Calculated properties

Calculations on orthorhombic HfTi2O (space group Cmmm, no. 65) with DFT-PBEsol yield an average DOS within approximately ±0.2 eV of the Fermi level of 0.503 states/eV per atom, an average electron speed at the Fermi level of 3.350 10⁵ m/s, an arithmetic mean of the Voigt and Reuss shear moduli of 100.8 GPa, an aggregate Young's modulus Y (VRH) of 250.6 GPa, a Poisson's ratio (Hill) of 0.243 and a vL (polycrystal) of 5.900 km s⁻¹.
With DFT-r2SCAN, we obtain for cubic NbO (space group Pm-3m, no. 221) an average DOS within approximately ±0.2 eV of the Fermi level of 0.333 states/eV per atom, an intraband plasma frequency ωp (isotropic average) of 5.398 eV and a ρ × λ (directional average) of 11.05 10⁻¹⁶ Ω m².
Calculations on La4SnSe3 (space group I4/mmm) with DFT (LDA) yield an average DOS within approximately ±0.2 eV of the Fermi level of 0.405 states/eV per atom.
Calculations on Ge3Sn6C (space group R3m) with DFT-PBEsol yield an average DOS within approximately ±0.2 eV of the Fermi level of 0.155 states/eV per atom.